DFT results

formula	space group	system	theory	remark	highest phonon wavenumber at q = 0 (without LO–TO splitting) [cm^-1]
BaMnGa2Ge	P4/mmm	+1.2% biaxial strain in the (100) plane	MACE-MPA-0 (machine-learned potential)	without LO-TO splitting	254
Ba-Mg compound Ba2Mg	I4/mmm	-	PET-MAD-S 1.6 (machine-learned potential)	without LO-TO splitting	152
Ag3SO4F	P-43m	8 GPa	DFT (PBEsol)	without LO-TO splitting	1060
Hf-Ti-Mn-Au compound HfTiMnAu	P4mm	with the lattice vectors of HfTiMnNi	DFT (PBEsol)	without LO-TO splitting	351